LiMg4B3N6 in Im-3m by DFT-PBE → formation enthalpy -0.74 eV per atom
K2NaSbS3 in Cmc21 by DFT-r2SCAN → formation enthalpy -1.08 eV per atom
Rh3Zn4 in I4/mmm by DFT-r2SCAN → formation enthalpy -0.41 eV per atom
MgNbF6 in P-1 by DFT-r2SCAN → formation enthalpy -3.48 eV per atom